aqueous-phase scission of the germanium–oxygen bond in GeH₂(SiH₃)-OH (a molecular model for SiGe) by the F⁻ ion, 3 further explicit waters, etchant at 1 mol/L, associative path / r²SCAN-D4/SMD//B3LYP-D4 (remark: this method missed its lab check; rough, as its top isn't a saddle) / ΔG‡ at 25 °C (maximum rise in G from the reactants or any prior minimum) 78.7 kJ mol⁻¹ / log10 of the per-bond transition state theory rate in s⁻¹ at 25 °C in 1 M etchant -1.0
the aqueous oxidation of the Ge-Si bond of Ge(SiH3)(OH)2-SiH3 (a cluster model of SiGe) by H2O2 with HCl, 3 further explicit waters, etchant at 1 mol/L, its parts already together, multistep oxidation / LC-ωPBE-D3(BJ)/SMD//B3LYP-D4 (remark: this method missed its lab check; ωB97M-V's barriers for Ge and SiGe are far above those from measured etch rates) / ΔG‡ at 25 °C (maximum rise in G from the reactants or any prior minimum) 112.6 kJ mol⁻¹ / log10 of the reaction rate per bond in 1/s from the Eyring equation at 25 °C with the preassociated etchant complex at 1 M -6.9
Si-N bond breaking in silicon nitride (modeled by the cluster Si(NH₂)₃-NHSiH₃) by H2O with assistance from 1,2-ethanediamine in aqueous solution, 3 further explicit waters, etchant at 1 mol/L, an alternative to the lowest path found, associative path / PBE0-D3(BJ)/SMD//B3LYP-D4 (remark: this method missed its lab check; ωB97M-V's Si-N barriers are far below those from measured etch rates) / ΔG‡ at 25 °C (maximum rise in G from the reactants or any prior minimum) 58.1 kJ mol⁻¹
SiON wet-etch step in which HF cleaves the Si-N bond of the model cluster Si(OSiH₃)₂(NH₂)-NHSiH₃ in water, 3 further explicit waters, etchant at 1 mol/L, associative path / ωB97M-V/SMD//B3LYP-D4 (remark: this method missed its lab check; probably overstates the barrier, as another protonated group would leave first; ωB97M-V's Si-N barriers are far below those from measured etch rates) / ΔG‡ at 25 °C (maximum rise in G from the reactants or any prior minimum) 56.6 kJ mol⁻¹ / log10 of the per-bond transition state theory rate in s⁻¹ at 25 °C in 1 M etchant 2.9 / base-10 logarithm of the second-order rate constant per bond in L/(mol·s) from the Eyring equation at 25 °C and infinite dilution 8.2
the aqueous cleavage of the Y-O bond of Y(OH)F(H2O)-OY(OH)2(H2O) (a cluster model of Y2O3) by acid hydrolysis with H3O⁺, 3 further explicit waters, etchant at 1 mol/L, hydrolysis / LC-ωPBE-D3(BJ)/SMD//B3LYP-D4 (remark: this method missed its lab check; the metal has fewer neighbors than in many solids, so may react far more easily than its film; the metal may hold too few waters; ωB97M-V's barriers on metals are below measured ones; forms with a further bridge, which can be much lower, were left out) / ΔG‡ at 25 °C (maximum rise in G from the reactants or any prior minimum) 45.8 kJ mol⁻¹ / log10 of the per-bond transition state theory rate in s⁻¹ at 25 °C in 1 M etchant 4.8
aqueous cleavage of the Ti-N bond of Ti(OOH)(OH)2-NHTi(OH)3 (a cluster model of titanium nitride in peroxide) by HCl, 3 further explicit waters, etchant at 1 mol/L, its parts already together, a path on which the metal first binds the new group / ωB97M-V/SMD//B3LYP-D4 (remark: this method missed its lab check; the metal has fewer neighbors than in many solids, so may react far more easily than its film; the metal may hold too few waters; ωB97M-V's barriers on metals are below measured ones; forms with a further bridge, which can be much lower, were left out) / ΔG‡ at 25 °C (maximum rise in G from the reactants or any prior minimum) 37.9 kJ mol⁻¹ / log10 of the reaction rate per bond in 1/s from the Eyring equation at 25 °C with the preassociated etchant complex at 1 M 6.2
reaction of OH⁻ with GeH(GeH₃)₂-H (a germanium cluster model) in water that breaks the Ge–H bond, 4 further explicit waters, etchant at 1 mol/L, an alternative to the lowest path found, direct path with no adduct / ωB97M-V/SMD//B3LYP-D4 (remark: this method missed its lab check; ωB97M-V's barriers for Ge and SiGe are far above those from measured etch rates) / ΔG‡ at 25 °C (maximum rise in G from the reactants or any prior minimum) 133.2 kJ mol⁻¹
cleavage of the Si–Ge bond by HCl in water for the Si(GeH₃)(OH)₂-GeH₃ cluster model of SiGe, 3 further explicit waters, etchant at 1 mol/L, its parts already together, direct path with no adduct / PBE0-D3(BJ)/SMD//B3LYP-D4 (remark: this method missed its lab check; ωB97M-V's barriers for Ge and SiGe are far above those from measured etch rates) / ΔG‡ at 25 °C (maximum rise in G from the reactants or any prior minimum) 95.3 kJ mol⁻¹ / log10 of the reaction rate per bond in 1/s from the Eyring equation at 25 °C with the preassociated etchant complex at 1 M -3.9
the aqueous cleavage of the Sn-O bond of Sn(CH3)(OH)2-OSn(OH)2CH3 (a cluster model of a tin-oxo resist) by HF with H3O⁺, 3 further explicit waters, etchant at 1 mol/L, its parts already together, an alternative to the lowest path found, a path on which the metal first binds the new group / ωB97M-V/SMD//B3LYP-D4 (remark: this method missed its lab check; the metal has fewer neighbors than in many solids, so may react far more easily than its film; the metal may hold too few waters; ωB97M-V's barriers on metals are below measured ones; forms with a further bridge, which can be much lower, were left out) / ΔG‡ at 25 °C (maximum rise in G from the reactants or any prior minimum) 56.1 kJ mol⁻¹
aqueous-phase scission of the germanium–silicon bond in Ge(SiH₃)(OH)₂-SiH₃ (a molecular model for SiGe) by the F⁻ ion, no further explicit waters, etchant at 1 mol/L, associative path / ωB97M-V/SMD//B3LYP-D4 (remark: this method missed its lab check; with so few waters the separated reactants lie too high, so the etchant seems too reactive; ωB97M-V's barriers for Ge and SiGe are far above those from measured etch rates) / ΔG‡ at 25 °C (maximum rise in G from the reactants or any prior minimum) 82.6 kJ mol⁻¹ / log10 of the per-bond transition state theory rate in s⁻¹ at 25 °C in 1 M etchant -1.7 / base-10 logarithm of the second-order rate constant per bond in L/(mol·s) from the Eyring equation at 25 °C and infinite dilution 4.0
the aqueous cleavage of the Si-O bond of Si(CH2Cl)(OH)2-OSiH3 (a cluster model of a low-k film or a silane's monolayer) by HF2⁻, 3 further explicit waters, etchant at 1 mol/L, associative path / r²SCAN-D4/SMD//B3LYP-D4 (remark: this method missed its lab check) / ΔG‡ at 25 °C (maximum rise in G from the reactants or any prior minimum) 49.1 kJ mol⁻¹ / log10 of the per-bond transition state theory rate in s⁻¹ at 25 °C in 1 M etchant 4.2
reaction of HF₂⁻ with GeH(GeH₃)₂-H (a germanium cluster model) in water that breaks the Ge–H bond, 6 further explicit waters, etchant at 1 mol/L, direct path with no adduct / r²SCAN-D4/SMD//B3LYP-D4 (remark: this method missed its lab check; ωB97M-V's barriers for Ge and SiGe are far above those from measured etch rates) / ΔG‡ at 25 °C (maximum rise in G from the reactants or any prior minimum) 126.4 kJ mol⁻¹ / log10 of the per-bond transition state theory rate in s⁻¹ at 25 °C in 1 M etchant -9.4